Computed values

crystal  symmetry  theory  remark  enthalpy of mixing ΔH_mix with respect to pure Fm-3m calcium and Fm-3m silver [meV/atom]
tetragonal CaAg  P4/mmm, tetragonal  GGA-PBE  doubtful: the cell and its end members may not have kept one structure  -320.4